{"compound": "wurtzite GaN", "system": "fluorine-manganese pair (FN–MnGa), charge -1, spin 5/2, about C1 symmetry, nucleus: Ga with 4 N at 1.91 to 1.97 Å, 3.15 Å from the atom with the most spin", "method": "DD-PBE0 on HSE06 geometries", "remark": "the isotropic part lacks core polarization", "⁶⁹Ga isotropic hyperfine coupling [MHz]": 9.35, "axial hyperfine coupling constant b of ⁶⁹Ga (with A∥ = a + 2b) [MHz]": 0.64}